[transition-state theory on rev-vdW-DF2//r2SCAN+rVV10] bare (100) face of TiN, reaction MoCl5 → MoCl4* + Cl* at a full inhibitor layer of benzoic acid (bound by PhCOOH → C7H5O2* + ½ H2; 5.6 per nm²), less one molecule per cell,, surface cell area 1.78 nm², p = 10 Pa (remark: not checked against measurements; each molecule is taken to wait as the bound ion; from a constrained structure, not a true saddle; the top may be a constrained point on the way into the layer; with estimated vibrations): log10 of the backward rate constant (s⁻¹) at 400 °C = -9.0, log10 γ (γ = reaction probability per collision) at 400 °C = -20.2
[transition-state theory on HSE06-D3(BJ)//r2SCAN+rVV10] SiO2 (amorphous, 4.1 surface F per nm²), (1-ethyl-1,4-cyclohexadiene)(ethylbenzene)ruthenium adsorbed, surface cell area 1.45 nm², p = 10 Pa (remark: not checked against measurements; crowded by its periodic images; one patch of a glass that a learned potential made; the slab has a lower form): log10 of the equilibrium fractional coverage of the molecular (non-dissociated) precursor state at 250 °C, ignoring its reactions = -5.9
[optB88-vdW//r2SCAN+rVV10] bare copper(111), reaction HfCl4 → HfCl4* (between the inhibitors) at a full inhibitor layer of p-toluidine (bound by toluidine → C7H8N* + ½ H2; 4.0 per nm²), less one molecule per cell,, slab cell with a surface area of 1.48 nm² (remark: not checked against measurements; the inhibitors move aside, over an unknown barrier; the top may be a constrained point on the way into the layer): energy of the transition state with respect to the separated reactants = 0.06 eV, activation energy Ea referenced to the adsorbed state = 0.70 eV
[rev-vdW-DF2//r2SCAN+rVV10] amorphous HfO2 with 6.7 OH per nm², reaction Hf(NMe2)4 → HfC8H24N4(H)* (in which the surface's O-H bond parts, with what it took from the surface in brackets; Hf(NMe2)4 = tetrakis(dimethylamido)hafnium) at a full inhibitor layer of CF3C2H4SH (bound by CF3C2H4SH + OH* → C3H4SF3* + H2O; 3.3 per nm²), 1.19 nm² cell (remark: not checked against measurements; one patch of a glass that a learned potential made): reaction energy with the products still adsorbed, referenced to the separated reactants = -1.21 eV
[transition-state theory on r2SCAN+rVV10] bare tungsten(110), reaction Mo(NtBu)2(NMe2)2 → Mo(NtBu)(NMe2)2* + NtBu* (Mo(NtBu)2(NMe2)2 = bis(tert-butylimido)bis(dimethylamido)molybdenum) at a full inhibitor layer of butanethiol (bound by BuSH → C4H9S* + ½ H2; 6.1 per nm²), less one molecule per cell,, surface cell area 1.48 nm², p = 10 Pa (remark: not checked against measurements; a surface atom is drawn up, over an unknown barrier; from a constrained structure, not a true saddle; its electronic state is in doubt; the final products' energy is unknown; the reference layer relaxed to a lower form; with estimated vibrations): log10(r_net / s⁻¹) per site at 150 °C, competing reactions neglected = -87.7, log10(r_net / s⁻¹) per site at 250 °C, competing reactions neglected = -72.2, log10(r_net / s⁻¹) per site at 350 °C, competing reactions neglected = -61.7